pyrochlore TlNbO<sub>3</sub> by HSE06 -> electronic dielectric constant 6.37, lowest zone-centre optical mode frequency -140 1/cm, maximum zone-center phonon frequency with LO-TO splitting 849 1/cm
monoclinic Te<sub>4</sub>S [C2, no. 5], temperature: 300 by derived from AMSET without the carriers' screening of phonons (r²SCAN's bands fitted to HSE06's, with spin-orbit coupling), and from the phonons' Boltzmann equation (r²SCAN+rVV10) -> maximum figure of merit zT under electron doping at 300 K based on the computed lattice thermal conductivity 0.36
CaSnBi2 [I-42d] by r²SCAN+rVV10 -> magnetic moment per atom 0.00 μ_B/atom
(001) monoclinic KMg<sub>2</sub>BiSe surface [P2<sub>1</sub>/m, no. 11] by r²SCAN+rVV10 (remark: may be polar) -> surface energy γ 0.69 J m-2
Ge3Ir2S3 [R-3], (02-21) surface by r²SCAN+rVV10 -> surface energy γ 1.21 J m-2
(100) monoclinic LiAl<sub>2</sub>NbN<sub>4</sub> surface [P2<sub>1</sub>, no. 4] by r2SCAN -> surface energy γ 1.77 J m-2
CaSnTe2 [R-3m] by r2SCAN -> V/N 32.9 Å³/atom
2H-SiC [P6<sub>3</sub>mc, no. 186] by a thermal average over PBEsol's bands (fitted to HSE06's) -> electron conductivity mass m*<sub>c</sub> from the HSE06 band structure 0.345 m_e